First-principles data

At the r²SCAN level, the strontium zirconium nitride SrZr2N3 in No. 71 shows a reflectance trough wavelength of 640 nm and a R_min at the reflectivity dip of 19 %. According to r²SCAN, the manganese chromium selenide Mn3Cr3Se8 in No. 166 has an avg. Bader vol. (Mn) of 14.1 Å³, an avg. Bader vol. (Cr) of 10.9 Å³ and an avg. Bader vol. (Se) of 28.9 Å³. At the r2SCAN+rVV10 level, KYMgBr6 in P-31c shows a distance between the nearest magnesium and bromine atoms of 2.68 Å, a distance between the nearest yttrium and bromine atoms of 2.79 Å and a distance between the nearest potassium and bromine atoms of 3.22 Å. At the HSE level, the platinum titanium telluride PtTi3Te6 in No. 148 shows a calculated band-gap energy of 0.0 eV. At the r²SCAN level, BaMgSbF7 in No. 14 shows a density of states effective mass for electrons of 2.2 m_e, an effective density of states in the conduction band at 300 K of 8.4e+19 per cm³, a spacing of the two lowest CBs of 0.14 eV, a mh of 10 m_e, a hole DOS effective mass of 9.3 m_e and a Nv at 300 K of 7.1e+20 per cm³. At the r2SCAN + SOC level, Na5BrCl4 in R-3m shows a VB spin splitting of 0.00 meV, a valence-band spin-splitting constant of 0.00 eV Å, a spin splitting of the conduction band of 0.00 meV and a spin-splitting parameter α of the conduction band of 0.00 eV Å. According to r²SCAN, BaCuF6 in R-3m has a N_5d(EF) of Ba in states/(eV·Ba atom) of 0.032, a N_3d(EF) of Cu in states/(eV·Cu atom) of 1.35 and a N_2p(EF) of F in states/(eV·F atom) of 0.50. According to r²SCAN, intermetallic Y2Pt3Al9 in No. 15 has a density of states at the Fermi level of 0.25 per eV per atom. According to HSE, Ba6AsP3 in R3 has a calculated band-gap energy of 1.4 eV. At the r²SCAN level, intermetallic Ag7In2Sn2 in No. 12 shows a density of states at the Fermi level of 0.33 per eV per atom. At the r2SCAN+U+rVV10 level, Ag3WCl8 in C222 shows a calculated band-gap energy of 0.5 eV. According to HSE, K2CdZr(C2O4)4·8H2O in No. 82 has a calculated Eg^dir of 4.73 eV and a calculated fundamental gap including spin–orbit effects of 4.73 eV. According to r²SCAN, intermetallic ZrTi in No. 38 has a ρλ product along the least favorable axis of 28.1 ×10⁻¹⁶ Ω m². According to r2SCAN+U, the iron titanium oxide Fe2TiO4 in No. 15 has a C46 of -16.1 GPa. At the r2SCAN+U level, Na3Y3MoO8 in C2/m shows an enthalpy of formation of -2.9 eV atom⁻¹. According to r2SCAN shifted to the HSE06 gap, intermetallic NbRhCuGa in No. 216 has a long-wavelength limit of the optical refractive index n∞ of 5.31, an electronic dielectric constant of 28.2, a refractive index at a wavelength of 589 nm of 5.37, a direct absorption onset at α = 1 μm⁻¹ of 1.31 eV, a calculated absorption onset energy minus bandgap of 0.79 eV and a direct absorption onset at α = 10 μm⁻¹ of 1.32 eV.